Simulation summary

rhombohedral Er7IrI12 (R-3, rhombohedral) / r2SCAN+rVV10 shifted to the HSE06 gap / ordinary index n$_o$ at 589 nm (E ⊥ c): 3.13 / refractive index at 589 nm for light polarized along c: 2.48
RbV$_2$SbO$_8$ (Pnma) / r2SCAN shifted to the HSE06 gap / a-axis refractive index at 589 nm: 1.98 / refractive index at 589 nm for light polarized along b: 1.91 / refractive index at 589 nm for light polarized along c: 1.97
NiCl$_2$·4H$_2$O (P2$_1$/c) / r2SCAN+U+rVV10 shifted to the HSE06 gap / refractive index at 589 nm in a direction 17° from the a axis: 1.63 / refractive index at 589 nm for light polarized along b: 1.65 / principal refractive index at 589 nm (axis inclined 37° to c): 1.69
AgGaP$_2$S$_6$ (Pbca) / r2SCAN+rVV10 shifted to the HSE06 gap / a-axis refractive index at 589 nm: 2.41 / refractive index at 589 nm for light polarized along b: 2.58 / refractive index at 589 nm for light polarized along c: 2.45
BaTm$_2$Te$_4$ (Pnma) / r2SCAN+rVV10 shifted to the HSE06 gap / a-axis refractive index at 589 nm: 3.07 / refractive index at 589 nm for light polarized along b: 3.21 / refractive index at 589 nm for light polarized along c: 3.14
C$_{20}$H$_{19}$NO$_4$S (P1) / r2SCAN+rVV10 shifted to the HSE06 gap / index of refraction at 589 nm along a principal axis tilted 39° from b: 1.64 / index of refraction at 589 nm along a principal axis tilted 57° from b: 1.79 / principal refractive index at 589 nm (axis inclined 33° to c): 1.89
triclinic MnC10O2N8H8 (P-1) / r2SCAN+rVV10 shifted to the HSE06 gap / refractive index at 589 nm in a direction 36° from the a axis: 1.58 / index of refraction at 589 nm along a principal axis tilted 39° from b: 1.82 / principal refractive index at 589 nm (axis inclined 32° to c): 2.69
La$_6$RhBr$_{10}$ (P-1) / r2SCAN+rVV10 shifted to the HSE06 gap / refractive index at 589 nm in a direction 45° from the a axis: 1.77 / principal refractive index at 589 nm (axis inclined 36° to c): 1.90 / index of refraction at 589 nm along a principal axis tilted 19° from b: 2.15
monoclinic TmAc2ScS6 (P2_1/c, monoclinic) / r2SCAN shifted to the HSE06 gap / refractive index at 589 nm in a direction 56° from the a axis: 2.57 / principal refractive index at 589 nm (axis inclined 21° to c): 2.57 / refractive index at 589 nm for light polarized along b: 2.60
BaAgSb (P63/mmc) / r2SCAN+rVV10 shifted to the HSE06 gap / ordinary index n$_o$ at 589 nm (E ⊥ c): 5.86 / refractive index at 589 nm for light polarized along c: 4.07
Pb$_2$(OH)$_2$BrCl (Cm) / r2SCAN shifted to the HSE06 gap + spin-orbit coupling / refractive index at 589 nm normal to the ab plane: 2.12 / refractive index at 589 nm for light polarized along b: 2.24 / a-axis refractive index at 589 nm: 2.41
K$_2$Sc$_2$ZrTe$_6$ (C2/m) / r2SCAN shifted to the HSE06 gap + spin-orbit coupling / refractive index at 589 nm normal to the ab plane: 2.96 / refractive index at 589 nm for light polarized along b: 3.53 / a-axis refractive index at 589 nm: 3.54